Simulation summary

According to HSE06, an Au dopant on an Al site (AuAl) in alpha-Al2O3 (charge +1, spin 1/2, about C1 symmetry, nucleus: O with 3 Al at 1.84 to 2.00 Å and 1 Au at 2.16 Å, 2.16 Å from the atom with the most spin) (remark: the sign means little, as η is near 1) has a quadrupole coupling eQVzz/h of ¹⁷O of 3.05 MHz and a field-gradient asymmetry η of 0.95.
According to r2SCAN on HSE06 geometries, the Si-O pair (Si_{Hf}–O_{i}) in HfO2 in Pca21, no. 29 (charge +1, spin 1/2, about C1 symmetry, nucleus: O with 1 O at 1.31 Å, 1 Si at 1.81 Å and 1 Hf at 2.87 Å, part of the defect and with the most spin) (remark: the electron may be partly the host's own) has a quadrupole coupling eQVzz/h of ¹⁷O of 12.5 MHz and a net spin on the atom (in its Voronoi cell) of 0.505 electrons.